Calculated properties

[DFT (PBEsol)] ScTaPt4Ga2 (space group P-6m2, no. 187), at 6 GPa: N(E) within ~0.2 eV of EF = 0.430 states/eV per atom
[r2SCAN+D3(BJ)] TaPt3Se8 (space group C2/m, no. 12), at 2 GPa: mean atomic volume = 21.0 Å3/atom
[MACE-MPA-0 (machine-learned potential)] MgAl2O4 spinel (space group Fd-3m), -1.5% biaxial strain in the (110) plane: elastic strain energy = 5.348 meV/atom, ⟨σ∥⟩ (tension positive) = -5.953 GPa
[SevenNet-0 (machine-learned potential)] LaGa2Si2 (space group P-3m1, no. 164): heat of formation = -0.47 eV per atom
[rVV10] C2H10N2OSe3W (space group P21/c, no. 14): CBM effective mass = 2.76 m₀
[HSE06 hybrid DFT] Si3NbC2N2 (space group R3m) (remark: doubtful: it includes the strain energy of another functional's geometry): heat of formation = -0.06 eV per atom
[r2SCAN meta-GGA] Ta3N5 (space group Cmcm), +1% biaxial strain in the (100) plane: maximum distance from N to its first-shell neighbors = 2.278 Å, out-of-plane strain normal to (100) = -0.938 %
[rVV10] C28H32HgO9 (space group C2, no. 5): theoretical Eg^dir = 1.682 eV
[vdW-DF-cx] RhPt8 (space group I4/mmm, no. 139): N(E) within ~0.2 eV of EF = 1.902 states/eV per atom
[PET-OMat-S (machine-learned potential)] AgMnAuAsTe4 (space group I-4, no. 82): c44 = 5.63 GPa, polycrystalline Poisson's ratio ν (Hill average) = 0.418, longitudinal sound speed in the polycrystalline material = 2.844 km/s, transverse sound velocity vt of the polycrystalline aggregate = 1.067 km/s, Debye characteristic temperature from elastic data = 113.7 K
[DFT (PBEsol)] ferroelectric orthorhombic ZrO2 (remark: doubtful): CBM effective mass = 1.91 m₀
[HSE06 hybrid DFT] Co2CuSn4 (space group C2/m): theoretical band gap = 0.00 eV
[DFT-LDA] UPt2Sn (space group P63/mmc, no. 194), (0001) in-plane biaxial strain of +2.4%: N(E) within ~0.2 eV of EF = 1.545 states/eV per atom, spin polarization ratio near the Fermi energy = 33.87 %, maximum spin magnetic moment on a single atom = 0.881 Bohr magnetons, elastic strain energy = 10.86 meV/atom, ⟨σ∥⟩ (tension positive) = 3.546 GPa
[DFT (PBEsol)] MnAu2Ag6 (space group P-1), +2% uniaxial strain along [100], other dimensions held: ⟨dNN⟩ = 2.831 Å, shortest bond length from Au to its first coordination sphere = 2.813 Å, maximum distance from Au to its first-shell neighbors = 2.942 Å
[mBEEF] LaCuZn2Si (space group Imm2) (remark: doubtful: it includes the strain energy of another functional's geometry): heat of formation = -0.44 eV per atom
[r2SCAN meta-GGA] V5Te4 (space group I4/m, no. 87) (remark: doubtful: the cells may be in different spin or electronic states, so their differences needn't come from the stated change): N(E) within ~0.2 eV of EF = 0.476 states/eV per atom, spin polarization ratio near the Fermi energy = -33.16 %, maximum spin magnetic moment on a single atom = 0.303 Bohr magnetons